crystal	symmetry	system	theory	remark	Voronoi spin population of the atom [electrons]
orthorhombic hafnium oxide	Pca2_1	vacancy-Sc pair (VO–ScHf), charge +2, spin 1/2, on the O site with 3 Hf at a mean 2.10 Å, about C1 symmetry, nucleus: Hf with 7 O at 2.03 to 2.24 Å, 2.24 Å from the atom with the most spin	DD-PBE0 on HSE06 geometries	the electron may be partly the host's own	-0.012
4H-SiC	P63mc	B on Si's site next to S on C's site, 4H polytype, charge 0, spin 1/2, on the hexagonal site of C and the hexagonal site of Si, about Cs symmetry, nucleus: Si with 3 C at 1.83 to 1.84 Å and 1 S at 2.23 Å, with the most spin	r²SCAN on HSE06 geometries	the cell is far too small for this state; sensitive to the k-mesh	0.142